First-principles data

crystal & case & theory & remark & log10(k_∞/k_coll) at 100 °C & log10(k_∞/k_coll) at 200 °C & log10(k_∞/k_coll) at 300 °C & log10(k_∞/k_coll) at 400 °C \\
\hline
the gas-phase ligand exchange GeCl4 + BBr3 → GeBrCl3 + BBr2Cl & - & transition-state theory with Eckart tunneling on ωB97M-V//ωB97X-D3(BJ) & not checked against measurements & -19.8 & -16.8 & -14.8 & -13.4 \\
the gas-phase ligand exchange AlH2(C2H5) + SiH4 → AlH3 + SiH3CH2CH3 & - & transition-state theory with Eckart tunneling on ωB97M-V//ωB97X-D3(BJ) & not checked against measurements & -17.5 & -14.8 & -13.0 & -11.7 \\
formation of WO2Cl and SiCl4 from WO2Cl2 and SiCl3 via gas-phase abstraction & - & transition-state theory with Eckart tunneling on ωB97M-V//ωB97X-D3(BJ) & not checked against measurements; strong spin-orbit coupling is left out & -7.8 & -7.4 & -7.1 & -6.9 \\
gas-phase protolysis TaH3Cp2 + CH3SH → TaH3(CH3S)Cp + CpH & - & transition-state theory with Eckart tunneling on ωB97M-V//ωB97X-D3(BJ) & this method missed its lab check on rates; part of the path wasn't followed, so the barrier may be higher & -29.7 & -24.5 & -21.1 & -18.6 \\
gas-phase oxidative addition Ru(cod)(CO)2 + SiH2Cl2 → Ru(SiH2Cl)(cod)Cl(CO)2 & cod: 1,5-cyclooctadiene & transition-state theory with Eckart tunneling on ωB97M-V//ωB97X-D3(BJ) & this method missed its lab check on rates; overstated, as the saddle lies below the reactants; may be far slower at low pressure & -4.5 & -5.0 & -5.4 & -5.6 \\
gas-phase formation of SiCl2(OCH3)2 and HCl from SiCl3OCH3 and CH3OH by protonolysis & - & transition-state theory with Eckart tunneling on ωB97M-V//ωB97X-D3(BJ) & this method missed its lab check on rates & -14.2 & -12.4 & -11.3 & -10.5 \\
gas-phase formation of Pt(HCOO)(CH3)(CO)2 and CH4 from Pt(CH3)2(CO)2 and HCOOH by protonolysis & - & transition-state theory with Eckart tunneling on ωB97M-V//ωB97X-D3(BJ) & this method missed its lab check on rates & -20.8 & -17.6 & -15.5 & -13.9 \\
oxidative addition reaction Ni(CO)3 + PH3 → NiH(PH2)(CO)3 in the gas phase & - & transition-state theory with Eckart tunneling on ωB97M-V//ωB97X-D3(BJ) & this method missed its lab check on rates; a far lower saddle may exist; may be far slower at low pressure & -20.9 & -17.3 & -14.9 & -13.3 \\
vapor-phase ligand metathesis of Ti(CH3)Cl3 with SiH2I2 giving TiCl3I and SiH2ICH3 & - & transition-state theory with Eckart tunneling on ωB97M-V//ωB97X-D3(BJ) & not checked against measurements & -24.1 & -20.5 & -18.2 & -16.5 \\
gas-phase reaction Ru(C2H5)Cp(CO)2 + SiCl(OSiH3)3 → RuCpCl(CO)2 + Si(OSiH3)3(CH2CH3) & second reactant: a molecular model of a chloride; surface modeled: silica & transition-state theory with Eckart tunneling on ωB97M-V//ωB97X-D3(BJ) & not checked against measurements & -31.3 & -26.4 & -23.1 & -20.8 \\
gas-phase ligand exchange Ti(CH3)2Cp2 + Zn(C2H5)2 → Ti(C2H5)(CH3)Cp2 + Zn(C2H5)(CH3) & - & transition-state theory with Eckart tunneling on ωB97M-V//ωB97X-D3(BJ) & not checked against measurements & -21.5 & -18.6 & -16.7 & -15.4 \\
vapor-phase ligand metathesis of MoO2I2 with TiCl4 giving MoO2ClI and TiCl3I & - & transition-state theory with Eckart tunneling on ωB97M-V//ωB97X-D3(BJ) & not checked against measurements & -10.3 & -9.4 & -8.8 & -8.4 \\